FeIrAl2 (Fm-3m, No. 225)
functional: r²SCAN
largest site-resolved magnetic moment: 1.21 Bohr magnetons
saturation magnetic polarisation Js: 0.00 T
abs((N_↑ − N_↓)/(N_↑ + N_↓)) at EF: 0.00 %
energy of the lowest non-ferromagnetic order relative to the ferromagnetic state: -55 meV per magnetic atom

famatinite-type Cu3AsSe4
functional: r²SCAN
volume: 21 Å³ per atom

kagome Fe3Sn2 (R-3m, No. 166)
functional: r²SCAN
bulk modulus: 81 GPa

NiRu3Al4 (P4/mmm, No. 123)
functional: r²SCAN
bulk modulus: 208 GPa

Sr3CdSn12O16 (P3, No. 143)
functional: HSE
volume: 19 Å³ per atom

Mo2N3 (P6322, No. 182)
functional: HSE
calculated band-gap energy: 0.0 eV

LaAlSi2 (P-3m1, No. 164), (0001) facet
functional: r²SCAN
workfunction: 4.3 eV

BaV8O21 (P-1, No. 2)
functional: r²SCAN
formation enthalpy: -2.6 eV per atom